First-principles data

HSE run on intermetallic Zn3Ir (space group I4/mmm, no. 139), using the Zn3Al cell parameters (remark: without LO-TO splitting) finished: ω_max(Γ) = 160 cm-1
HSE run on copper tantalum antimonide (CuTa2Sb3) (space group P-4m2, no. 115) (remark: without LO-TO splitting) finished: ω_max(Γ) = 202 cm-1
HSE run on silver gallium ditelluride (AgGaTe2) (space group I-42d, no. 122), -3% (110) biaxial strain (remark: without LO-TO splitting) finished: ω_max(Γ) = 216 cm-1
r²SCAN run on lithium platinum oxide (Li2PtO2) (space group Immm, no. 71) (remark: without LO-TO splitting) finished: ω_max(Γ) = 609 cm-1